{"compound": "uncovered Pt(111) substrate", "system": "one impact of a neutral 6.8 eV Xe atom, θ_i = 45° from the normal, impact parameters b_1 = 1.34 Å and b_2 = 1.03 Å (both top-layer Pt), T_s = 0 K, depth = 0 at the topmost host atom, negative above", "method": "r²SCAN molecular dynamics", "remark": "one trajectory, not a mean", "kinetic energy (KE) of the bombarding particle after 1.3 fs [eV]": 6.86, "kinetic energy (KE) of the bombarding particle after 24 fs [eV]": 6.90, "kinetic energy (KE) of the bombarding particle after 44.4 fs [eV]": 6.93, "kinetic energy (KE) of the bombarding particle after 64.8 fs [eV]": 6.84, "kinetic energy (KE) of the bombarding particle after 85.5 fs [eV]": 6.38, "kinetic energy (KE) of the bombarding particle after 107.4 fs [eV]": 5.32}